{"formula": "Pd2PtAu6", "sg": "C2/m", "xc": "r2SCAN meta-GGA", "Pd 4d contribution to N(EF) in states per eV per Pd atom": 0.42, "Pt 5d contribution to N(EF) in states per eV per Pt atom": 0.40, "Au 5d contribution to N(EF) in states per eV per Au atom": 0.089}